DFT results

[DFT (r2SCAN)] MgPt₃O₆ [Cmmm]: phonon cutoff frequency = 777 1/cm, mean vibrational frequency = 401 1/cm, Debye temperature from the mean phonon frequency = 770 K, widest phononic band gap = 0 1/cm, ZPE = 74.6 meV atom⁻¹, mass-specific isochoric heat capacity at 298 K = 0.254 J g⁻¹ K⁻¹